When SiSn (space group Fm-3m) (-1.5% biaxial strain in the (001) plane) is calculated with PBE, the lowest optical phonon at the zone centre (negative if imaginary) is 169.4 cm⁻¹.